Q: What does optB88-vdW give for SrAu5 (space group F-43m) (remark: doubtful)?
A: The density of electronic states g(E) within roughly 0.2 eV on either side of the Fermi level is 0.351 states/eV per atom.

Q: What does r2SCAN+D3(BJ) give for TiSn2S6 (space group C2/m)?
A: The atomic volume is 22.0 A^3/atom.

Q: What does PBEsol give for BaRaPd2O6 (space group P3m1)?
A: The K0 is 68 GPa.

Task: estimate the r2SCAN result for Bi2OSe2 (space group Cmc21).
Answer: atomic volume 25.1 A^3/atom

Q: What does MACE-MPA-0 (machine-learned potential) give for alpha-BaZrP2O8 (space group C2/m)?
A: The atomic volume is 15.8 A^3/atom.

Q: What does PBEsol give for Ga3Al4As7 (space group I-4m2) (remark: without LO-TO splitting)?
A: The top zone-centre optical mode is 386 cm-1.

Q: What does PET-OMat-S (machine-learned potential) give for Ca2YS3 (space group P-3m1) (uniaxial strain ∥ [0001]: -3%)?
A: The atomic volume is 22.1 A^3/atom.

Q: What does LDA give for Ag2HgGeSe2Te2 (space group Fmm2) (uniaxial strain ∥ [100]: -1.5%)?
A: The atomic volume is 27.8 A^3/atom.

Task: estimate the HSE06 result for KLuO2 (space group P63/mmc).
Answer: elastic stiffness c13 31.93 GPa, elastic stiffness c33 164.9 GPa, elastic stiffness c44 32.66 GPa, ν_VRH 0.249, longitudinal acoustic velocity (polycrystalline average) 4.995 km s⁻¹ and transverse elastic wave velocity in the polycrystal 2.888 km s⁻¹

Task: estimate the r2SCAN result for BaAg2Ga (space group R-3m).
Answer: E_form -0.27 eV/atom

Q: What does PBEsol0 give for SrCaGe (space group F-43m)?
A: The Hill-averaged shear modulus GH is 22.44 GPa, the Young's modulus (Voigt–Reuss–Hill average) is 54.46 GPa, the elastic stiffness c11 is 77.29 GPa, the elastic stiffness c12 is 8.84 GPa, the elastic stiffness c44 is 16.81 GPa and the ν_VRH is 0.213.

Task: estimate the PBEsol result for Sr2CaAl (space group P4/mmm).
Answer: wavenumber of the lowest-lying optical phonon at the Brillouin zone centre (negative if imaginary) 81.54 cm-1, basal-plane resistivity due to electron-phonon scattering at 300 K 31.24 μΩ cm, phonon-limited resistivity along the c axis at 300 K 35.44 μΩ cm, e-ph coupling constant 0.283 and 300 K electron mean free path 8.641 nm

Q: What does PBEsol give for Ir6Al2B (space group Fm-3m)?
A: The density of electronic states g(E) within roughly 0.2 eV on either side of the Fermi level is 0.566 states/eV per atom, the Hill-averaged shear modulus GH is 134.9 GPa, the Young's modulus (Voigt–Reuss–Hill average) is 351.0 GPa, the elastic stiffness c11 is 456.9 GPa, the elastic stiffness c12 is 211.8 GPa and the elastic stiffness c44 is 143.9 GPa.

Q: What does HSE06+D3(BJ) give for GeGaAsSe (space group P3m1) (in the GeGaAsS lattice)?
A: The calculated direct band gap is 1.468 eV.

Task: estimate the LDA result for Co2IrZn (space group P4/mmm).
Answer: magnetic moment per atom 0.91 Bohr magnetons per atom

Q: What does PBEsol give for SrInClBr2 (space group P21/m) (-1.2% isotropic strain within the (001) plane)?
A: The wavenumber of the lowest-lying optical phonon at the Brillouin zone centre (negative if imaginary) is 26.62 cm-1, the mean high-frequency relative permittivity is 4.124 and the orientationally averaged refractive index in the long-wavelength limit is 2.031.